{"compound": "monoclinic HfO2", "system": "boron interstitial (B_{i}), net spin 1 μB at charge -2 and 0 μB at charge -3, in a metastable form at charge -3", "method": "DFT-HSE06", "remark": "one charge is never the lowest (negative U); the host also self-traps holes; such energies were too low in their lab check", "vertical emission energy if radiative (hole capture at charge -3) [eV]": 3.78}